Computed values

[DFT-r2SCAN] Au in No. 225, vacancy-assisted lanthanum migration, on Au's site, paired with a vacancy of Au: Bader charge on La at the saddle point = 1.67 e, magnetic moment of La at the transition state = 0 μ_B, relaxation volume ΔV_rel at the transition state = 12.0 Å3, nearest lanthanum-gold distance at the transition state = 2.98 Å
[DFT-r2SCAN] an extra La atom in amorphous SrTiO3, charge +3, mean over cells (remark: a learned potential made the glass): Bader charge of La at the start of migration = 2.19 e, net spin moment at the initial site of the migration path = 0.0 μ_B, distance between La and the closest neighboring atom in the initial configuration for migration = 2.38 Å, strain energy of the glass in the initial state of migration = 5.08 eV
[DFT-r2SCAN] added La atom in a-Ni55W45, relaxed from the largest voids, mean over sites (remark: a learned potential made the glass): q_Bader(La) at the energy minimum = 0.95 e, Bader atomic volume of La in the relaxed resting position = 17.6 Å3, magnetic moment of La at rest = 0 μ_B, shortest interatomic distance from La after relaxation = 2.52 Å